Formula, Space group, Theory, Phonon-limited resistivity at 300 K along the best direction in r2SCAN [μΩ cm], Ratio of the highest to the lowest resistivity by direction in r2SCAN, Phonon-limited resistivity at 77 K by Ziman's formula in r2SCAN [μΩ cm], Rise of the phonon-limited resistivity with temperature at 300 K in r2SCAN [% per K], Drude lifetime of the electrons at 300 K in r2SCAN [fs], Plasma energy in r2SCAN [eV]
rocksalt thorium monosulfide, -, r2SCAN meta-GGA, 11.41, 1, 2.26, 0.35, 12.6, 5.83
Zr2GeTe2, R-3m, r2SCAN meta-GGA, 20.48, 3.22, 4.10, 0.363, 15.3, 3.47